TM run on BaMg2AgGe in I4mm, Zn substituting for Ge, 1 in 5 (remark: doubtful: it includes the strain energy of another functional's geometry) finished: substitutional energy = 1.45 eV
r²SCAN+D3(BJ) run on rhombohedral P1 Sb1 in R3m, 2D slab, 2 layers (remark: doubtful) finished: workfunction = 3.65 eV
PET-OMAD-S (machine-learned potential) run on monoclinic ordered Sb₂Se₁.₅Te₁.₅ in Cm, As dopant on a Te site (site 2 of 3), 1 in 9 (remark: doubtful: it includes the strain energy of another functional's geometry) finished: substitutional energy = 0.49 eV
HSE06+D3(BJ) run on rhombohedral Se3 Sn2 in R3̄m, 2D slab, 2 layers finished: theoretical bandgap = 0.00 eV
PET-MAD-S 1.6 (machine-learned potential) run on tetragonal Hf1 Pt9 Zn2 in P4/mmm, neutral B in an interstitial position, 24-atom cell, from the pure elements finished: defect formation enthalpy ΔHf = 0.04 eV
DFT-PBEsol run on CoNiCuAl in F-43m finished: cell volume per atom = 11.1 Å3/atom
DFT-r2SCAN run on Ba2Au4SiGeS4Se4 in P2 finished: E_onset (α = 10 μm⁻¹) = 2.854 eV, power reflection coefficient at 589 nm = 24.43 %, optical constant n at 589 nm = 2.954, 589 nm extinction coefficient = 0.033, optical constant n at 193 nm = 1.988, 193 nm extinction coefficient = 1.857
DFT (LDA) run on tetragonal Se4 Ti5 in I4/m, Y dopant on a Ti site (12-fold site), 1 in 15 finished: density of states within about 0.4 eV of the Fermi energy = 0.853 states/eV per atom
PET-MAD-S 1.6 (machine-learned potential) run on CdRh2O4 in I41/amd, Ir substituting for Rh, 1 in 8 finished: substitutional energy = 0.79 eV
DFT-HSE06 run on Rh5 Ta4, thin (100)-oriented layer, about 8 Å thick ({110} on the underlying cubic axes) finished: workfunction = 4.13 eV
DFT-PBEsol run on monoclinic Co1 O7 P2 in C2, Cl dopant on an O site (site 1 of 4), 1 in 21 finished: density of states within about 0.4 eV of the Fermi energy = 0.405 states/eV per atom, spin polarization near the Fermi level = -44.63 %, total magnetic moment per cell = 13.92 μ_B, largest single-site spin moment (m_max) = 3.065 μ_B
DFT-r2SCAN run on Ga7Al3 in C2/m, (110) surface, 11.5 Å film finished: surface formation energy = 0.55 J m-2
DFT (LDA) run on zircon-type ZrSiO₄, Cr dopant on a Zr site, 1 in 6 finished: total magnetic moment per cell = 2 μ_B, largest single-site spin moment (m_max) = 1.980 μ_B
HSE12s+SOC run on monoclinic Ba6 Pt1 S5 in C2/m, (010) surface, 6.7 Å film finished: theoretical bandgap = 1.58 eV
r²SCAN+SOC run on hexagonal Pt1 Sb1 Sr1 in P6̄m2, (112̄0) surface, 4.5 Å film (remark: doubtful) finished: density of states within about 0.2 eV of the Fermi energy = 0.710 states/eV per atom
DFT-HSE06 run on hexagonal As1 Ba1 Ge1 in P6̄m2, (112̄0) surface, 9.2 Å film (remark: doubtful: it includes the strain energy of another functional's geometry) finished: surface formation energy = 0.29 J m-2
SCAN+rVV10 run on HfTi2O in Cmmm, (100) surface, 11.4 Å film finished: density of states within about 0.2 eV of the Fermi energy = 0.790 states/eV per atom
GW (G₀W₀@r²SCAN) run on monoclinic Al3 As1 In1 Sb3 in Pm finished: theoretical widest DOS gap near the Fermi level EF = 0.897 eV, theoretical ε(lowest unoccupied) − ε(highest occupied) = 0.897 eV
PET-OMAD-S (machine-learned potential) run on tetragonal Cd2 In1 Na1 S4 in I4̄2m finished: heat of formation = -0.74 eV atom⁻¹
DFT-PBEsol run on orthorhombic B4 Nb1 Ti2 in Immm, neutral Ti vacancy, 35-atom cell finished: density of states within about 0.4 eV of the Fermi energy = 0.370 states/eV per atom
DFT-r2SCAN run on orthorhombic O4 Ti1 Zr2 in Fmmm finished: density of states within about 0.4 eV of the Fermi energy = 0.328 states/eV per atom, enthalpy of mixing ΔH_mix from the I4/mmm end members Ti₃O₄ and Zr₃O₄ = 19.29 meV/atom
DFT-r2SCAN run on Ti2PdNi2 in P4/mbm, (100) surface, 13.5 Å film finished: density of states within about 0.2 eV of the Fermi energy = 0.681 states/eV per atom
DFT (LDA) run on Mg3YCu8 in Cm, neutral Cu vacancy (site 4 of 4), 36-atom cell, from the pure elements (remark: doubtful: it includes the strain energy of another functional's geometry) finished: defect formation enthalpy ΔHf = 1.69 eV
r²SCAN+rVV10 run on monoclinic Ni3 Si4 in C2/m, (001) surface, 13.5 Å film finished: theoretical bandgap = 0.00 eV
DFT-r2SCAN run on Au1 Cu1 In1 Y1, thin (110)-oriented layer, about 10 Å thick finished: workfunction = 3.85 eV
DFT-HSE06 run on orthorhombic Ba1 Mg1 O2 in Pnma, (010) surface, 6.9 Å film (remark: doubtful: the cells may differ in a second way, such as a distortion that only some of them made, so their differences needn't come from the stated change) finished: electron affinity = 2.19 eV
rVV10 run on trigonal Br6 Li2 Pd1 in P3̄1m, 2D slab, 4 layers finished: E_vac − E_VBM = 7.03 eV
DFT-PBEsol run on tetragonal Ge1 Mn8 in I4/mmm finished: cell volume per atom = 10.7 Å3/atom
MACE-MPA-0 (machine-learned potential) run on Ag2Zn2TeO6 in C2/m finished: lowest zone-center optical phonon frequency (negative if imaginary) = 44.57 1/cm
DFT-HSE06 run on tetragonal Co3 Fe1 Ga2 in P4/mmm, (101) surface, 5.4 Å film finished: magnetic moment per atom = 1.27 Bohr magnetons per atom
DFT-HSE06 run on orthorhombic F2 H1 Na1 in Pnnm finished: theoretical bandgap = 9.33 eV
HISS run on La3AlO in Pm-3m, neutral H interstitial, 40-atom cell finished: density of states within about 0.4 eV of the Fermi energy = 0.470 states/eV per atom